Simulation summary

crystal	space group	functional	result
Ho2CuB8O16	Pbam	r2SCAN+U	5d orbital population per Ho atom (occupied states) 1.1; DOS-weighted average of E − E<sub>VBM</sub> over occupied Ho 5d states -3.68 eV; 3d orbital population per Cu atom (occupied states) 9.2; DOS-weighted average of E − E<sub>VBM</sub> over occupied Cu 3d states -2.89 eV; 2p orbital population per B atom (occupied states) 1.1; DOS-weighted average of E − E<sub>VBM</sub> over occupied B 2p states -5.63 eV
VFe<sub>2</sub>Ni<sub>9</sub>	P4/mmm, no. 123	r²SCAN	largest magnetic moment from the spin density integrated over an atomic sphere 3.25 μ_B
Sr<sub>2</sub>YGeSe<sub>5</sub>	Cmc2<sub>1</sub>, no. 36	r2SCAN+rVV10	NN Ge–Se separation 2.38 Å; NN Y–Se separation 2.74 Å; NN Sr–Se separation 3.13 Å
Ti<sub>2</sub>WRh<sub>9</sub>	R3m, no. 160	r²SCAN	density of states at the Fermi level 0.63 per eV per atom